Calculated properties

Ac2TiVO6 (P21/c) by r2SCAN+U -> ΔEf -3.45 eV per atom
Rh2NiSn (I4/mmm, #139) by r2SCAN -> ΔEf -0.29 eV per atom
Nb2PtAu (I4/mmm) by r2SCAN -> ΔEf -0.39 eV per atom
Na2Cu(CO3)(SO4) (P21/m) by r2SCAN+U -> ΔEf -1.69 eV per atom
SrRhGa (Pnma) by r2SCAN -> ΔEf -0.60 eV per atom
Sc2ZrAu6 (C2/m, #12) by r2SCAN -> ΔEf -0.71 eV per atom
Rb2Mg5Tl3 (I4/mmm) by r2SCAN -> ΔEf -0.10 eV per atom
cubic Rb3Bi (Fm-3m) by r2SCAN+rVV10 -> ΔEf -0.48 eV per atom
La4Ni3Ga (Pmm2, #25) by r2SCAN -> ΔEf -0.34 eV per atom
Cs2Mg3Br8 (C2/m, #12) by r2SCAN+rVV10 -> ΔEf -1.79 eV per atom
RaMg2(AsO4)2 (R-3, #148) by r2SCAN -> ΔEf -2.34 eV per atom
GdCuSi (P63/mmc, #194) by r2SCAN -> ΔEf -0.68 eV per atom